Task: estimate the PBEsol result for amorphous Ru65C35 (melt-quenched) (remark: some light atoms bonded to each other; not fully relaxed; a learned potential made the glass).
Answer: typical C–C nearest-neighbor distance 2.87 Å, typical distance from C to its nearest Ru neighbor 1.99 Å and typical Ru–Ru nearest-neighbor distance 2.61 Å